{"compound": "Si4Ti3Zr2", "space_group": "No. 92", "method": "r2SCAN meta-GGA", "volume [Å³/atom]": 16.2}
{"compound": "Ag2Cs2PtTe3", "space_group": "No. 11", "method": "r2SCAN meta-GGA", "shear modulus [GPa]": 11, "Young's modulus [GPa]": 30}
{"compound": "Mo2GaAlGe2", "space_group": "C2", "method": "r2SCAN meta-GGA", "energy of formation [eV/atom]": -0.19}
{"compound": "Cu3LaO12Ti4", "space_group": "No. 204", "method": "r2SCAN meta-GGA", "bulk modulus [GPa]": 224}
{"compound": "Al2As2Cs2Ni5O14", "space_group": "No. 2", "method": "r²SCAN+U+rVV10", "density [g/cm³]": 5.05}
{"compound": "Cu5Sb4Te5(0 1 1) slab", "space_group": "No. 44", "method": "r2SCAN meta-GGA", "surface energy [J/m2]": 0.39}
{"compound": "InNaO4Sn", "space_group": "No. 26", "method": "r2SCAN meta-GGA", "energy of formation [eV/atom]": -1.89}
{"compound": "Ge20Si3", "space_group": "No. 223", "method": "HSE06 hybrid DFT", "net moment [μB/atom]": 0.00}
{"compound": "GeMn4P(1 1 4) slab", "space_group": "No. 62", "method": "r2SCAN meta-GGA", "adsorption energy of O by r2SCAN [eV]": -1.59, "adsorption energy of N by r2SCAN [eV]": -0.96, "adsorption energy of N less that of O by r2SCAN [eV]": 0.63}
{"compound": "AlAs2KS5", "space_group": "No. 1", "method": "HSE06 hybrid DFT", "calculated band gap [eV]": 2.60}
{"compound": "B2Fe2Si", "space_group": "No. 65", "method": "r2SCAN meta-GGA", "volume [Å³/atom]": 8.5}
{"compound": "Rb3GdHf2O4N2", "space_group": "C2/m", "method": "r2SCAN meta-GGA", "volume [Å³/atom]": 16.3}
{"compound": "Sc(O2)(OH)·3H2O", "space_group": "Cm", "method": "r²SCAN+rVV10", "energy of formation [eV/atom]": -1.40}
{"compound": "CaIrSi", "space_group": "No. 129", "system": "elements: metals", "method": "DFT (PBEsol)", "energy of the cheapest swap of two unlike atoms [eV]": 3.51}
{"compound": "MgO2Zn", "space_group": "No. 33", "method": "HSE06 hybrid DFT", "energy of formation [eV/atom]": -2.13}
{"compound": "Gd2NaOs5Si5", "space_group": "No. 129", "method": "r2SCAN meta-GGA", "energy of formation [eV/atom]": -0.49}
{"compound": "Ga5O6", "space_group": "No. 12", "system": "spin-restricted", "method": "r2SCAN meta-GGA", "density [g/cm³]": 5.45, "cohesive energy [eV/atom]": 4.64, "states at Fermi level [per eV per atom]": 0.139}
{"compound": "CsCu2I4OY", "space_group": "No. 51", "method": "DFT (PBEsol)", "energy of formation [eV/atom]": -1.33}
{"compound": "RbGaH3", "space_group": "P-1", "method": "r2SCAN meta-GGA", "bulk modulus [GPa]": 10}
{"compound": "InO24P6Sb3", "space_group": "No. 7", "method": "HSE06 hybrid DFT", "volume [Å³/atom]": 12.9}
{"compound": "H6N2Na2Te", "space_group": "No. 12", "method": "vdW-DF3-opt2", "density [g/cm³]": 2.14, "energy above competing phases [meV/atom]": 19}
{"compound": "Li2MgO2", "space_group": "No. 137", "method": "r2SCAN meta-GGA", "density [g/cm³]": 2.41, "energy above competing phases [meV/atom]": 94, "cohesive energy [eV/atom]": 4.39}
{"compound": "N4O12Ti", "space_group": "No. 14", "method": "HSE06 hybrid DFT", "calculated least direct gap [eV]": 4.72}
{"compound": "CoGa3Mo2", "space_group": "No. 213", "method": "DFT-LDA", "energy of formation [eV/atom]": -0.20}